DFT results

When the Sn-W pair (Sn<sub>Hf</sub>–W<sub>Hf</sub>) in baddeleyite-type HfO<sub>2</sub> (charge -1, spin 1/2, about C1 symmetry, nucleus: W with 7 O at 2.03 to 2.18 Å, part of the defect and with the most spin) is calculated with DD-PBE0 on HSE06 geometries (remark: transition-metal guests' couplings missed their lab check; this charge is never the stable one; may be spin-contaminated; the orbital term is left out, and may be large; the isotropic part lacks core polarization), the axial part b of the tungsten-183 hyperfine interaction (A∥ = a<sub>iso</sub> + 2b) is 19.2 MHz.